formula & case & method & remark & result \\
\hline
isolated neutral Te–Pb atom pair & lowest electronic state found, relative to the separated-atom limit & scalar-relativistic PBE0 & not checked against measurements & interaction potential at an internuclear distance of 0.9 Å 589.1 eV; interaction potential at an internuclear distance of 1 Å 373.4 eV; interaction potential at an internuclear distance of 1.1 Å 238.5 eV \\
isolated neutral Mg–Sc atom pair & lowest electronic state found, relative to the separated-atom limit & scalar-relativistic LDA & not checked against measurements & interaction potential at an internuclear distance of 2.8 Å -0.340 eV \\
isolated neutral Pd–Cs atom pair & lowest electronic state found, relative to the separated-atom limit & scalar-relativistic LDA & not checked against measurements & interaction potential at an internuclear distance of 0.35 Å 9233.3 eV; interaction potential at an internuclear distance of 0.4 Å 6410.9 eV; interaction potential at an internuclear distance of 0.45 Å 4638.3 eV; interaction potential at an internuclear distance of 0.5 Å 3434.0 eV; interaction potential at an internuclear distance of 0.6 Å 1936.9 eV; interaction potential at an internuclear distance of 0.7 Å 1122.0 eV \\
isolated neutral Na–La atom pair & lowest electronic state found, relative to the separated-atom limit & scalar-relativistic r²SCAN & not checked against measurements; r2SCAN's free La atom has a configuration that isn't the lowest in CCSD(T) & interaction potential at an internuclear distance of 2.6 Å 0.131 eV; interaction potential at an internuclear distance of 2.8 Å -0.190 eV \\
isolated neutral Mg–Pb atom pair & lowest electronic state found, relative to the separated-atom limit & scalar-relativistic PBE0 & not checked against measurements; lacks spin-orbit coupling, which matters here & interaction potential at an internuclear distance of 1.6 Å 12.44 eV; interaction potential at an internuclear distance of 1.8 Å 5.752 eV; interaction potential at an internuclear distance of 2 Å 2.269 eV; interaction potential at an internuclear distance of 2.2 Å 0.466 eV; interaction potential at an internuclear distance of 2.4 Å -0.411 eV; interaction potential at an internuclear distance of 2.6 Å -0.778 eV \\
isolated neutral P–Ir atom pair & lowest electronic state found, relative to the separated-atom limit & scalar-relativistic CCSD(T) & not checked against measurements & interaction potential at an internuclear distance of 0.5 Å 1624.4 eV; interaction potential at an internuclear distance of 0.6 Å 897.4 eV; interaction potential at an internuclear distance of 0.7 Å 530.7 eV; interaction potential at an internuclear distance of 0.8 Å 324.3 eV \\
isolated neutral Ar–W atom pair & lowest electronic state found, relative to the separated-atom limit & scalar-relativistic r²SCAN & not checked against measurements & interaction potential at an internuclear distance of 0.3 Å 7718.1 eV; interaction potential at an internuclear distance of 0.35 Å 5158.0 eV; interaction potential at an internuclear distance of 0.4 Å 3560.8 eV; interaction potential at an internuclear distance of 0.45 Å 2502.0 eV; interaction potential at an internuclear distance of 0.5 Å 1794.2 eV; interaction potential at an internuclear distance of 0.6 Å 990.0 eV \\
isolated neutral Si–Sr atom pair & lowest electronic state found, relative to the separated-atom limit & scalar-relativistic ωB97M-V & not checked against measurements & interaction potential at an internuclear distance of 1.8 Å 5.064 eV; interaction potential at an internuclear distance of 2 Å 2.379 eV; interaction potential at an internuclear distance of 2.2 Å 1.024 eV; interaction potential at an internuclear distance of 2.4 Å -0.137 eV; interaction potential at an internuclear distance of 2.6 Å -0.883 eV \\